We ran HSE06 on r2SCAN+rVV10 geometries on polar o-HfO2 with 12.5% of the cations replaced by Y and 3.12% of the O sites left vacant as compensation ((001) film at -2% biaxial strain, one quasi-random Hf28Y4O62 cell, lowest unconstrained path found for polarization reversal in 32 formula units) and found that its calculated bandgap (at the transition state) is 5.67 eV.

We ran r2SCAN+rVV10 on one HF molecule in amorphous SiOₓ with x = 1.75 (modelled as Si40O70) (at one cell's bottleneck, in a ring of 10 Si and 9 O atoms, centred 1.97 Å from the nearest atom of the undisturbed glass, closest contact H to O 1.49 Å, at the transition state) (remark: the glass is a bond-switching model) and found that its harmonic wavenumber ν̃ of the highest-frequency guest mode in a rigid glass matrix is 3350 cm^-1, its 2nd highest guest harmonic frequency in the frozen-host approximation is 880 cm^-1, its 3rd highest guest harmonic frequency in the frozen-host approximation is 660 cm^-1, its 4th highest harmonic frequency of the guest (host atoms fixed) is 350 cm^-1 and its 5th highest harmonic frequency of the guest (host atoms fixed) is 150 cm^-1.

We ran PBEsol on HSE06 geometries on La on Zr's site next to Sc on Zr's site in monoclinic ZrO2 in P21/c (charge -1, spin 1/2, about C1 symmetry, nucleus: Zr with 7 O at 2.03 to 2.35 Å, 3.84 Å from the atom with the most spin) (remark: this charge is never the stable one) and found that its CQ(⁹¹Zr) is -24.5 MHz and its spin density integrated over the atom's Voronoi cell is 0.004 electrons.

When TiAl in P4/mmm (L10 structure, in compression along [001], other stresses relaxed) is calculated with RPBE, the true compressive stress at 0.8% compression is 0.91 GPa, the true compressive stress at 2% compression is 2.20 GPa, the true compressive stress at 4% compression is 3.91 GPa, the true compressive stress at 6% compression is 5.42 GPa, the true compressive stress at 8% compression is 6.89 GPa and the true compressive stress at 10% compression is 8.29 GPa.

When an O atom (bonded to 2 In and 2 Ga; 2.73 Å from the defect) at an O vacancy (charge +2; the missing O was bonded to 2 In and 1 Ga; nearest metals In at 2.2 Å, In at 2.3 Å, Ga at 2.8 Å, Ga at 3.3 Å and Ga at 3.5 Å) in amorphous In-Ga mixed oxide with a molar In-to-Ga ratio of 1:2 is calculated with r2SCAN (remark: not checked against measurements; a learned potential made the glass; includes a lasting rearrangement of the glass; without the cell's charged background, about 0.2 eV higher per unit of positive charge; with the core hole its sign may differ), the initial-state oxygen 1s core-electron binding energy minus its mean value in the film without defects is 0.70 eV and the defect-induced initial-state shift in the O 1s binding energy of the same atom is 0.55 eV.

When one P atom on free-standing monolayer h-BN with a single B vacancy whose 3 rim atoms are replaced by O (at the transition state for passing through) is calculated with RPBE-D3(0) on r2SCAN+rVV10 geometries (remark: bonds of the sheet break open), the total spin magnetic moment is 1 Bohr magnetons.

We ran HSE06 ΔSCF on an added Cl atom (bonded to 2 Si at 2.12 to 2.20 Å with an angle of 102°; 1.9 Å into the amorphous SiO2 from the interface) at an N vacancy with added Cl (charge +2; 1.9 Å into the amorphous SiO2 from the interface) in a stack of Si3N4 with an overlayer of SiO2 (remark: atoms' shifts narrowly missed their lab check; one small model of the interface; atoms move off their sites) and found that its Cl 2p3/2 peak position (binding energy, amorphous Si3N4 VBM at zero, calibrated to one experimental peak) is 200.87 eV.

When a Zn substitutional on B in c-boron nitride (charge +1, spin 1, about C3v symmetry, nucleus: N with 4 B at 1.56 to 1.57 Å, 2.39 Å from the atom with the most spin, mean of 6 alike) is calculated with HSE06, the ¹⁴N Fermi contact hyperfine constant is 2.02 MHz, the ¹⁴N dipolar HFCC A_dip (A∥ = A_iso + 2A_dip) is 1.67 MHz, the quadrupolar coupling constant CQ for nitrogen-14 is 0.36 MHz, the EFG asymmetry parameter η is 0.05, the spin density integrated over the atom's Voronoi cell is 0.053 electrons and the s contribution to the site's PAW-sphere spin magnetisation is 0.002 electrons.

We ran ωB97M-V/SMD//B3LYP-D4 on the cleavage of the Si–Si bond in the Si cluster model SiH2(OH)-SiH3 by aqueous NH2O⁻ (3 further explicit waters, etchant at 1 mol/L, associative path) (remark: this method missed its lab check) and found that its ΔE‡_elec(gas) contribution to ΔG‡ (25 °C) is 26.0 kJ mol⁻¹, its continuum solvation component of the Gibbs free energy barrier at 25 °C is -3.6 kJ mol⁻¹, its zero-point component ΔE_ZPE of the Gibbs activation energy at 25 °C is -1.3 kJ mol⁻¹, its thermal enthalpy part of the Gibbs energy barrier at 25 °C is -2.7 kJ mol⁻¹ and its entropy correction (-TΔS) to the Gibbs activation energy at 25 °C is 8.7 kJ mol⁻¹.

We ran HSE06-D3//r2SCAN+rVV10 on atomic N on F/Si(111) with a single F bonded to each top Si atom (coverage 0.87 per nm²) (remark: not checked against measurements; an idealized termination) and found that its adsorption energy (negative if bound) is -4.27 eV and its adsorption energy referenced to half a gas-phase N2 molecule is 0.64 eV.

We ran PBEsol on r2SCAN+rVV10 geometries on rutile TiO2 with 1 Pb for Ti and 2 F for O in 16 formula units (lowest arrangement found, stress-free, space group C2, the ideal rutile cell's axes a ≤ b) (remark: not checked against measurements; the rutile cell can't hold a distortion that may lower it) and found that its average Born effective charge of Ti along the a axis is 5.88 e, its mean titanium dynamical effective charge along the b axis is 5.88 e, its Born effective charge along c averaged over all Ti ions is 7.17 e, its average Born effective charge of Pb along the a axis is 3.33 e, its mean lead dynamical effective charge along the b axis is 3.33 e and its Born effective charge along c averaged over all Pb ions is 4.38 e.

We ran r2SCAN+rVV10 with HSE06 band edges on a Sb substitutional on Ge in Ge4SeS3 in P-1, No. 2 (an ordered alloy, on the 2i site with 3 S neighbours at a mean 2.44 Å, in the growth that favours it most, with chemical potentials relative to the elements of 0 eV for Sb and 0 eV for Ge) (remark: not checked against measurements) and found that its charge-state +1 formation energy (EF at the VB maximum) is -0.22 eV, its charge-state 0 formation energy (EF at the VB maximum) is 1.25 eV, its charge-state -1 formation energy (EF at the VB maximum) is 2.13 eV and its ΔHf (EF = E_VBM + Eg/2) is 0.59 eV.

We ran PBEsol on the band of the antisymmetric Mo-O stretch of O bonded to Hf and Mo (one mode per cell) at the reacting site after the step O-H* + MoO2Cl2 → O-MoO2Cl* + HCl on a-HfO2 with 6.7 surface OH sites per nm² (1.2 nm² cell) (remark: one small patch, and a learned potential made the glass; the product may have lower forms) and found that its d_avg of the bonds involved in the stretching mode is 1.789 Å.

We ran rev-vdW-DF2 on the band of the O-H stretch of hydrogen-bonded OH bonded to Si (one mode per cell) at the reacting site after the step Hf-O-H* + Hf(NMe2)4 → Hf-O-Hf(NMe2)3* + HNMe2 (earlier: HfCl4 binds at O-H and loses Cl as HCl, then H2O replaces the grafted group's Cl with OH, releasing HCl (three times)) on α-cristobalite SiO2(101) surface with 4.9 single silanol groups per nm² (1.6 nm² cell) (remark: the product may have lower forms) and found that its d_avg of the bonds involved in the stretching mode is 1.085 Å.

We ran rev-vdW-DF2 on the reaction CuI* + H* → Cu* + HI* on Al-terminated θ-CuAl2(001) precovered with 19.2 H per nm² (1.46 nm² cell) (remark: this method missed its lab check on clean surfaces' barriers; the surface itself rearranges; the layer rearranges into a higher form than its reference, and a lower one may exist; the path's real top is probably higher; only an estimate, as no saddle converged) and found that its activation energy of the reverse reaction from the separately adsorbed products is 0.39 eV.

We ran PBEsol (partly with r2SCAN force constants) + T-matrix and Boltzmann transport on H on Sb's site in zinc-blende GaSb in F-43m (neutral, H relaxed off the site, like an interstitial beside a vacancy) (remark: the same calculation in r2SCAN missed its lab check; from a small supercell, whose images affect the defect strongly; the host's gap nearly or wholly closes in this functional; rough, as an atom is too loosely held to be harmonic) and found that its defect density threshold for 10% suppression of κph at room temperature is 7.7e+17 cm^-3 and its defect density threshold for 50% suppression of κph at room temperature is 1.5e+19 cm^-3.